First-principles data

compound & symmetry & system & theory & remark & result \\
\hline
Pd$_{4}$Ag$_{5}$Sn$_{3}$ & No. 156 & - & HSE06 & - & density of states within about 0.4 eV of the Fermi level 0.289 states/eV per atom \\
Y$_{2}$GaSi$_{2}$ & No. 127 & - & HSEsol & - & density of states within about 0.4 eV of the Fermi level 0.296 states/eV per atom \\
Y$_{3}$GeTe$_{2}$(100) surface & No. 71 & 8.4 Å film & r²SCAN & - & surface energy 1.08 J/m2 \\
FeMnAl$_{2}$ & No. 123 & neutral Fe-on-Mn antisite (Fe$_{\mathrm{Mn}}$), 32-atom cell & r²SCAN & doubtful & density of states within about 0.4 eV of the Fermi level 0.510 states/eV per atom; spin polarisation near the Fermi level -28.77 %; net spin moment of the cell 30.96 μB; largest spin moment on one atom 3.386 μB \\
Nb$_{3}$W$_{2}$Mo & No. 99 & neutral Mo-on-Nb antisite (Mo$_{\mathrm{Nb}}$) (next to 4 Mo and 4 W), 24-atom cell & r²SCAN & - & mean outward shift of the defect site's first shell of neighbours -0.021 Å; largest shift of a host atom 0.024 Å \\
Pd12AgSn3 & P4/mmm & neutral Pd vacancy (site 5 of 5), 32-atom cell, from the pure elements & r²SCAN & - & defect formation energy 1.04 eV \\
Sn$_{5}$S$_{6}$(010) surface & No. 12 & 11.2 Å film & PBEsol & - & electron affinity 4.48 eV \\
Y$_{4}$PdGa$_{12}$ & No. 229 & - & r²SCAN & doubtful & density of states within about 0.4 eV of the Fermi level 0.234 states/eV per atom \\